{"compound": "PbSi5C6", "space_group": "P3m1, No. 156", "method": "B3LYP", "remark": "doubtful: the step to a band edge, which was taken from another method's bands, may not hold here", "theoretical largest energy gap near the Fermi level [eV]": 1.464, "theoretical HOMO-LUMO energy gap ΔE_HL [eV]": 1.464}
{"compound": "HgZn3Te4", "space_group": "P3m1", "system": "Al substituting for Zn (site 1 of 3), 8.33% Al", "method": "DFT-PBEsol", "theoretical largest energy gap near the Fermi level [eV]": 0.285, "theoretical HOMO-LUMO energy gap ΔE_HL [eV]": 0.000}
{"compound": "Ba2LaTaO6", "space_group": "R-3, No. 148", "system": "W substituting for Ta, sublattice concentration 1/4", "method": "DFT-PBEsol", "theoretical largest energy gap near the Fermi level [eV]": 3.106, "theoretical HOMO-LUMO energy gap ΔE_HL [eV]": 0.000}
{"compound": "titanium dioxide", "space_group": "C2, No. 5", "expt.": "TiO2 (anatase, I41/amd): band gap = 3.2 eV (bulk)", "method": "hybrid DFT (HSE06)", "theoretical largest energy gap near the Fermi level [eV]": 5.224, "theoretical HOMO-LUMO energy gap ΔE_HL [eV]": 5.224}
{"compound": "ScGe2SbTe5", "space_group": "P3m1, No. 156", "system": "Se substituting for Te (next to 3 Sb), sublattice concentration 1/20", "method": "hybrid DFT (HSE06)", "theoretical largest energy gap near the Fermi level [eV]": 0.652, "theoretical HOMO-LUMO energy gap ΔE_HL [eV]": 0.652}
{"compound": "Hf3ZrO8", "space_group": "I-42m", "system": "neutral Zr-on-Hf antisite (site 2 of 2), 24-atom cell", "method": "PBE0", "theoretical largest energy gap near the Fermi level [eV]": 6.791, "theoretical HOMO-LUMO energy gap ΔE_HL [eV]": 6.791}
{"compound": "wurtzite gallium arsenide", "system": "Si substituting for Ga, sublattice concentration 1/18", "expt.": "undoped GaAs (sphalerite, F-43m): band gap = 1.43 eV (at Γ)", "method": "MS2", "theoretical largest energy gap near the Fermi level [eV]": 0.722, "theoretical HOMO-LUMO energy gap ΔE_HL [eV]": 0.000}
{"compound": "wurtzite-stannite Cu2CdGeS4", "space_group": "Pmn21", "system": "Br substituting for S (site 2 of 3), 6.25% Br", "expt.": "undoped Cu2CdGeS4 (wurtz-stannite, Pmn21): band gap = 2.0 eV (300 K, average or recommended value)", "method": "r2SCAN+rVV10", "theoretical largest energy gap near the Fermi level [eV]": 0.562, "theoretical HOMO-LUMO energy gap ΔE_HL [eV]": 0.000}